DFT results

orthorhombic PtIr₃Ca₂Si₄ in C222, Ga dopant on a Si site (Ga_{Si}) (site 2 of 3), 1 in every 12 substituted by SCAN+rVV10 => electronic DOS in a window of about ±0.4 eV centered on the Fermi energy 0.430 states/eV per atom
Sr5Zn2 in C2/c, (001) surface, 8.1 Å film by SG4 (remark: doubtful: it includes the strain energy of another functional's geometry) => surface formation energy 0.5 J/m^2
tetragonal NbTa₄C₄ (0 0 1) in I4/m, 6.7 Å thin film by hybrid DFT (HSE06) (remark: doubtful) => electronic DOS in a window of about ±0.2 eV centered on the Fermi energy 0.280 states/eV per atom
cubic AlCuIrTi in F4̄3m, Pt dopant on an Ir site (Pt_{Ir}), 1 in every 8 substituted by hybrid DFT (HSE06) => electronic DOS in a window of about ±0.4 eV centered on the Fermi energy 0.531 states/eV per atom
monoclinic Al₂CuPt₂Ti in P2/m by hybrid DFT (HSE06) => computed electronic band gap 0.0 eV
cubic barium silicide (0 0 1) in P4₃32, 5.0 Å thin film by DFT (PBEsol) => surface formation energy 0.8 J/m^2
V2WFe in Fm-3m, Mn substituting for V, 1 in 16 by DFT (r2SCAN) (remark: doubtful) => electronic DOS in a window of about ±0.4 eV centered on the Fermi energy 0.621 states/eV per atom, spin polarization near the Fermi level 16.69 %, maximum local spin moment 2.571 Bohr magnetons
gamma-tritin tetranitride by GW (G₀W₀@r2SCAN) => computed electronic band gap 1.7 eV; vs observed: band gap 1.55 eV (γ, spinel)
Cu2GeSeTe2 in Cmc21, neutral Se vacancy, 36-atom cell by DFT (r2SCAN) => computed E_gap (HOMO-LUMO) 0.000 eV
C14 Laves phase BaNa₂, neutral N at an interstitial site (Nᵢ), 36-atom supercell, Ba-rich conditions by SG4 (remark: doubtful: it includes the strain energy of another functional's geometry) => energy of formation -0.2 eV
rhombohedral HfSn₂SiO₆ in R3 by hybrid DFT (HSE06) => computed width of the largest electronic gap close to EF 2.969 eV, computed E_gap (HOMO-LUMO) 2.969 eV
Mn4Co5Ni in P4/mmm by DFT (r2SCAN) => electronic DOS in a window of about ±0.4 eV centered on the Fermi energy 0.824 states/eV per atom, spin polarization near the Fermi level 14.35 %, maximum local spin moment 3.277 Bohr magnetons